Calculated properties

## Sn3S4Se2 (C2/m), 2D sheet, number of layers: 2
DFT-LDA results
ionization potential: 6.2 eV

## In2Al2PAs3 (P3m1), (11-20) surface, 10.3 Å film
MS-B86bl results
ionization potential: 5.1 eV

## GaInSe3 (C2/m), 2D sheet, number of layers: 2
DFT (r2SCAN) results
ionization potential: 6.3 eV

## ordered Hg0.8Zn0.2S (100) (I-4m2), 4.1-Å-thick slab
DFT (r2SCAN) results
ionization potential: 5.6 eV

## ZrS2IBr (P-1), 2D sheet, number of layers: 2
rev-vdW-DF2 results
ionization potential: 6.2 eV

## WSTe, 2D sheet
HLE16 results
ionization potential: 6.1 eV

## Al2In3P4Sb (11-20) (R3m), 8.3-Å-thick slab
DFT (PBEsol) results
ionization potential: 5.1 eV

## RbAgC2 (P4/mmm), (110) surface, 18.9 Å film
MS-PBEl results
ionization potential: 4.9 eV

## ZrSeTe (C2/m), sheet, 1 layer
HSE06+D3(BJ) results
ionization potential: 5.3 eV

## Li2BaCd2Ge2 (R-3m), (10-11) surface, 7.8 Å film
hybrid DFT (HSE06) results
remark: doubtful: this k-mesh is coarse for a metal
ionization potential: 3.4 eV

## GaCsBr4 (100) (Pnma), 12.2-Å-thick slab
TASK results
ionization potential: 7.3 eV

## Ga2SeTe2 (010) (Cc), 7.0-Å-thick slab
DFT (r2SCAN) results
ionization potential: 4.9 eV

## Ti3AsSe3 (0001) (P63/m), 3.5-Å-thick slab
hybrid DFT (HSE06) results
remark: doubtful: this k-mesh is coarse for a metal
ionization potential: 5.5 eV

## RhLiNa2H6 (110) (Fm-3m), 7.6-Å-thick slab
LAK results
ionization potential: 5.7 eV

## alpha-MgCl2, 2D sheet, number of layers: 4
PBEsol+D3 results
ionization potential: 8.0 eV

## AlIn2Sb3 (010) (Imm2), 6.8-Å-thick slab
DFT (PBEsol) results
ionization potential: 4.7 eV